Simulation summary

Q: What does ωB97M-V//r2SCAN+rVV10 give for atomic N adsorbed on bare α-quartz SiO2(0001), closed by siloxane bridges (coverage 0.70 per nm², reacted: NO (with O from the surface, on Si)) (remark: not checked against measurements; other products may be lower)?
A: The adsorption energy with surface reaction, referenced to the gas-phase molecule (exothermic negative) is -0.26 eV.

Q: What does HSE06 on r2SCAN geometries give for a Ga atom (bonded to 4 O; 3.60 Å from the defect) at an O vacancy (charge +2; the missing O was bonded to 2 In and 2 Zn; nearest metals In at 2.0 Å, Zn at 2.5 Å, In at 2.6 Å, Zn at 3.1 Å and Zn at 3.3 Å) in reduced-density amorphous InGaZnO4 (ρ = 5.53 g cm⁻³) (remark: such values missed their lab check; a learned potential made the glass; includes a lasting rearrangement of the glass)?
A: The C_Q(⁷¹Ga) is 18.6 MHz.

Q: What does DD-RSH-CAM give for a Ti interstitial defect (Ti_i) in tetragonal hafnium(IV) oxide?
A: The shortest Ti–O bond length, q = +4 is 1.89 Å, the shortest Ti–O bond length, q = +3 is 1.91 Å, the shortest Ti–O bond length, q = +2 is 2.09 Å, the shortest Ti–O bond length, q = +1 is 2.14 Å and the shortest Ti–O bond length, q = 0 is 2.15 Å.

Q: What does rev-vdW-DF2 give for the Ru(0001) slab with a single S-for-Ru substitution at 2.1 Å depth (remark: this method missed its lab check on pure metals)?
A: The substitution energy of S for Ru (S referenced to gas-phase H2S minus H2, Ru to solid Ru) is 1.77 eV and the seg. energy (ref. like site at depth 4.2 Å, negative favors this site) is -0.02 eV.

Task: estimate the scalar-relativistic LDA result for an isolated neutral O–Sr atom pair (ΔE = E_pair − ΣE_atom, lowest electronic state identified) (remark: not checked against measurements).
Answer: potential energy of interaction with the atoms 0.45 Å apart 862.5 eV, potential energy of interaction with the atoms 0.5 Å apart 641.5 eV, potential energy of interaction with the atoms 0.6 Å apart 372.6 eV, potential energy of interaction with the atoms 0.7 Å apart 217.9 eV, potential energy of interaction with the atoms 0.8 Å apart 125.2 eV and potential energy of interaction with the atoms 0.9 Å apart 71.15 eV

Q: What does PBEsol ΔSCF on r2SCAN+rVV10 geometries give for a Si atom (bonded to N and 3 C) of intact adsorbed SiMe3(NEt2) on bare Mo(110) (coverage 0.89 per nm²) (remark: not checked against measurements; the hole is probably overscreened in this small cell)?
A: The core-level Si 2p3/2 binding-energy shift (relative to Si bonded to N and 3 C in gaseous SiMe3(NEt2), after adding the adsorbate-free surface's work function) is 0.22 eV.

Task: estimate the r²SCAN result for an Os interstitial defect (Os_i) in diamond cubic elemental silicon (space group Fd-3m, No. 227) (lowest-energy configuration for each charge state).
Answer: diagonal component of the isotropic elastic dipole tensor, P11 = P22 = P33 (charge state -1, EF at VBM, positive for lattice expansion) -1.0 eV

Task: estimate the PW6B95-D3(BJ)//ωB97X-D3(BJ) result for the gas-phase silylation reaction TaCl5 + Si2Cl6 → Ta(SiCl3)Cl4 + SiCl4 (remark: not checked against measurements; a far lower saddle may exist).
Answer: singlet TS enthalpy relative to isolated reactants (T = 298 K) 150.5 kJ mol⁻¹